Calculated properties

At the RPBE//r²SCAN+rVV10 level, the reaction O-AlMe2* + H2O → O-AlMe(OH)* + CH4 (co-reactant's ligand exchange; following O-H* + AlMe3 → O-AlMe2* + CH4; the grafted Al is bonded to one O and one OH of the surface) on hydroxylated α-cristobalite SiO2(101) with 4.9 single silanols per nm² (1.63 nm² cell) (remark: not checked against measurements; includes a rearrangement after desorption) shows an energy of desorption of the gaseous product of -0.47 eV.
According to rev-vdW-DF2//r²SCAN+rVV10, the reaction H* + H* → H2(g) (recombinative desorption; both atoms leave one Si atom) with both atoms from the first of two neighbouring top atoms that aren't dimerised (SiH-H and SiH-H) on H-covered Si(001)-2×1, strained by +3.0% in its plane (2.51 nm² cell) (remark: not checked against measurements; includes a rearrangement after desorption) has an energy of desorption of the gaseous product of -0.12 eV.